Calculated properties

dissociation of [Zn(OH)(H₂O)₅]⁺ into [Zn(OH)₂(H₂O)₃], H₂O and H⁺ in water by r²SCAN-D4/SMD//B3LYP-D4 with no outer waters and a literature proton hydration energy (remark: the same calculation in ωB97M-V/SMD missed its lab check; the method's mean absolute error on like measurements is 4.0 log units) -> pK_a at 25 °C 9.0
reaction [Ge(HO₂)(OH)₄]⁻ + H₂O ⇌ [Ge(HO₂)(OH)₅]²⁻ + H⁺ in aqueous solution, ligand, in any protonation state: peroxide by ωB97M-V/SMD//B3LYP-D4 with 12 explicit outer waters plus a DLPNO-CCSD(T) correction found without them (remark: the same calculation in ωB97M-V/SMD missed its lab check; the method's mean absolute error on like measurements is 1.9 log units) -> pK_a at 25 °C 12.7
dissociation of [CuF(H₂O)₅]⁺ into [CuF(OH)(H₂O)₃], H₂O and H⁺ in water by PBE0-D3(BJ)/SMD//B3LYP-D4 with 12 explicit outer waters (remark: the same calculation in ωB97M-V/SMD missed its lab check; the method's mean absolute error on like measurements is 2.2 log units) -> pK_a at 25 °C 4.9
aqueous equilibrium [Zr(OH)(H2O)6]³⁺ + H2O ⇌ [Zr(OH)2(H2O)6]²⁺ + H⁺ by ωB97M-V/SMD//B3LYP-D4 with 12 explicit outer waters plus a DLPNO-CCSD(T) correction found without them (remark: the same calculation in ωB97M-V/SMD missed its lab check; the method's mean absolute error on like measurements is 1.9 log units; a structure keeps a stray imaginary mode) -> pK_a at 25 °C 1.8
the aqueous equilibrium C7H4NO4⁻ ⇌ C7H3NO4²⁻ + H⁺, ligand, in any protonation state: dipicolinate by ωB97M-V/SMD//B3LYP-D4 with 12 explicit outer waters (remark: the method's mean absolute error on like measurements is 1.1 log units; a structure keeps a stray imaginary mode) -> pK_a at 25 °C 5.4, ΔrG⦵(25 °C) 30.8 kJ/mol
the aqueous equilibrium [Sn(OH)4(H2O)2] ⇌ [Sn(OH)5(H2O)]⁻ + H⁺ by PBE0-D3(BJ)/SMD//B3LYP-D4 with no outer waters and a literature proton hydration energy (remark: the same calculation in ωB97M-V/SMD missed its lab check; the method's mean absolute error on like measurements is 4.1 log units) -> pK_a at 25 °C 7.4
equilibrium C₃H₅O₃⁻(aq) ⇌ C₃H₄O₃²⁻(aq) + H⁺(aq), ligand, in any protonation state: L-lactate by PBE0-D3(BJ)/SMD//B3LYP-D4 with 12 explicit outer waters (remark: the method's mean absolute error on like measurements is 1.6 log units) -> pK_a at 25 °C 14.9
H⁺ release from aqueous [CoCl₂(H₂O)₄]⁺ to form dissolved [CoCl₂(OH)(H₂O)₃] by r²SCAN-D4/SMD//B3LYP-D4 with no outer waters and a literature proton hydration energy (remark: the same calculation in ωB97M-V/SMD missed its lab check; the method's mean absolute error on like measurements is 4.0 log units; a closed shell was kept, though an open one is lower) -> pK_a at 25 °C 0.5
reaction [Ta(OH)₃(H₂O)₃]²⁺ ⇌ [Ta(OH)₄(H₂O)₂]⁺ + H⁺ in aqueous solution by r²SCAN-D4/SMD//B3LYP-D4 with 12 explicit outer waters (remark: the same calculation in ωB97M-V/SMD missed its lab check; the method's mean absolute error on like measurements is 2.6 log units) -> pK_a at 25 °C -1.3
aqueous deprotonation step [CrCl₄(H₂O)₂]⁻ → [CrCl₄(OH)(H₂O)]²⁻ + H⁺ by r²SCAN-D4/SMD//B3LYP-D4 with no outer waters and a literature proton hydration energy (remark: the same calculation in ωB97M-V/SMD missed its lab check; the method's mean absolute error on like measurements is 4.0 log units) -> pK_a at 25 °C 9.9
aqueous deprotonation step [TaOCl(OH)₃(H₂O)]⁻ → [TaOCl(OH)₄]²⁻ + H⁺ by DLPNO-CCSD(T)/CBS//B3LYP-D4 plus ωB97M-V/SMD solvation with no outer waters and a literature proton hydration energy (remark: the same calculation in ωB97M-V/SMD missed its lab check; the method's mean absolute error on like measurements is 4.4 log units) -> pK_a at 25 °C 9.3
aqueous deprotonation step [Si(C₆H₄O₂)(OH)₃]⁻ → [SiO(C₆H₄O₂)(OH)₂]²⁻ + H⁺, ligand, in any protonation state: catecholate by r²SCAN-D4/SMD//B3LYP-D4 with 12 explicit outer waters (remark: the same calculation in ωB97M-V/SMD missed its lab check; the method's mean absolute error on like measurements is 2.6 log units) -> pK_a at 25 °C 9.2